{"compound": "AlCsTe2", "space_group": "C2/c", "method": "r2SCAN+rVV10", "Wulff-averaged surface energy [J m-2]": 0.31, "Wulff area fraction of the main facet family [%]": 31, "equilibrium crystal shape (ECS) flatness": 1.46, "elongation ratio of the Wulff shape": 1.01, "Wulff shape sphericity Ψ": 0.90, "formation energy ΔEf for a 5 nm crystallite [eV per atom]": -0.911}
{"compound": "Zr7Se12S2", "space_group": "P-3", "method": "r2SCAN+rVV10", "mean atomic volume [Å³/atom]": 25.2}
{"compound": "BeZnPo2", "space_group": "I-42d", "system": "(001) surface", "method": "r2SCAN", "surface energy [J m-2]": 0.42}
{"compound": "GaNaGeO4", "space_group": "Pna21", "method": "r2SCAN", "calculated bandgap [eV]": 4.01}
{"compound": "Sn4PdTe4 (100) surface", "space_group": "P-43m", "method": "r2SCAN+rVV10", "surface energy [J m-2]": 0.28}
{"compound": "Zn3HgS4", "space_group": "I-42m", "method": "r2SCAN", "donor level depth EC − ED (hydrogenic model) [meV]": 21.6, "donor Bohr radius [angstrom]": 30.9, "static relative permittivity εr screening a point charge": 10.7}
{"compound": "In2Al4O9", "space_group": "P-3c1", "method": "r2SCAN", "net magnetization [μB per atom]": 0.00}
{"compound": "ThTe4", "space_group": "P4/mcc", "method": "r2SCAN+rVV10", "net magnetization [μB per atom]": 0.00}
{"compound": "CoFe2Mn", "space_group": "I4/mmm", "method": "r2SCAN", "bulk modulus [GPa]": 151}
{"compound": "BaNb8O14", "space_group": "P-3m1", "method": "r2SCAN", "modulus of rigidity (G) [GPa]": 107, "E [GPa]": 275}
{"compound": "U4MnN8", "space_group": "P4/mmm", "method": "r2SCAN", "density ρ [g/cm³]": 11.78, "energy above the convex hull of competing phases [meV/atom]": 38, "cohesive energy [eV per atom]": 6.34}
{"compound": "Pd2NiTi", "space_group": "P63/mmc", "method": "r2SCAN", "enthalpy of formation [eV per atom]": -0.55}